Calculated properties

Compound  Symmetry  Method  Result
ErPt3Al5  Pnma  r²SCAN  average partial charge on erbium by Bader partitioning 1.74 e; average partial charge on platinum by Bader partitioning -3.77 e; average partial charge on aluminum by Bader partitioning 1.91 e
K3Ba2CeO6  C2/m  r²SCAN  average partial charge on potassium by Bader partitioning 0.82 e; average partial charge on barium by Bader partitioning 1.51 e; average partial charge on cerium by Bader partitioning 2.26 e; average partial charge on oxygen by Bader partitioning -1.29 e
wurtz-stannite Li2CdGeS4  -  r²SCAN  average partial charge on lithium by Bader partitioning 0.89 e; average partial charge on cadmium by Bader partitioning 0.95 e; average partial charge on germanium by Bader partitioning 1.48 e; average partial charge on sulfur by Bader partitioning -1.05 e
YSc2In  Immm  r²SCAN  average partial charge on indium by Bader partitioning -2.14 e